{"formula": "tetragonal Gd1 Ge1 Si1 Zn2", "sg": "P4/nmm, tetragonal", "xc": "MACE-MPA-0 (machine-learned potential)", "transverse wave speed cT in a polycrystalline solid [km/s]": 2.118, "Debye temperature derived from elastic moduli [K]": 268.2}
{"formula": "orthorhombic BaSiO₃", "case": "+2.4% (001) biaxial strain, out-of-plane dimension fixed", "xc": "SCAN0", "computed direct gap Eg,dir [eV]": 7.226, "50th-percentile optical transition energy [eV]": 14.15}
{"formula": "CH4N2Te", "sg": "P4/nmm", "xc": "rev-vdW-DF2", "computed direct gap Eg,dir [eV]": 2.745}
{"formula": "orthorhombic Co1 In1 Ni1 Sb1", "sg": "Pmma, orthorhombic", "case": "+1.5% (100) biaxial strain", "xc": "MACE-MPA-0 (machine-learned potential)", "energy difference ΔE with respect to the unstrained lattice [meV per atom]": 3.493, "mean in-plane normal stress in the tension-positive convention [GPa]": 2.118}
{"formula": "rhombohedral Cr2 Ni1 O6 Ti1", "sg": "R3, rhombohedral", "xc": "DFT (PBEsol)", "Hill shear modulus [GPa]": 93.61, "Young's modulus (Voigt–Reuss–Hill average) [GPa]": 246.4, "elastic constant C11 [GPa]": 347.1, "elastic constant C12 [GPa]": 162.6, "elastic constant C13 [GPa]": 168.5, "elastic constant C33 [GPa]": 317.4}
{"formula": "rhombohedral Hf1 In1 Se2", "sg": "R3̄m, rhombohedral", "xc": "mBEEF", "cell volume per atom [A^3/atom]": 28.2}
{"formula": "monoclinic Ba2 In1 P1 Sb1", "sg": "P2₁/m, monoclinic", "xc": "r2SCAN meta-GGA", "E_f [eV atom⁻¹]": -1.01}
{"formula": "rhombohedral ordered Mg₀.₃₇₅Hg₀.₆₂₅S", "sg": "R3m, rhombohedral", "xc": "r2SCAN meta-GGA", "computed direct gap Eg,dir [eV]": 0.663}
{"formula": "rhombohedral As3 H4 Mn1 N1 S6", "sg": "R3, rhombohedral", "case": "+2.25% (0001) biaxial strain", "xc": "r2SCAN meta-GGA", "magnetic moment [μ_B/atom]": 0.33}
{"formula": "tetragonal Al3 Co4", "sg": "I4/mmm, tetragonal", "xc": "DFT (PBEsol)", "cell volume per atom [A^3/atom]": 11.8}
{"formula": "kotulskite (PdTe)", "sg": "P6₃/mmc, hexagonal", "case": "[11̄00], [0001] shear strain component = +1.12%", "experimental value": "unstrained PdTe (NiAs type, P63/mmc): band gap = 0 eV (a metal, no gap)", "xc": "DFT (PBEsol)", "computed band gap Eg [eV]": 0.00}
{"formula": "orthorhombic La2 Mg4 Pt1 Zn1", "sg": "Amm2, orthorhombic", "xc": "PET-OMAD-S (machine-learned potential)", "cell volume per atom [A^3/atom]": 23.3}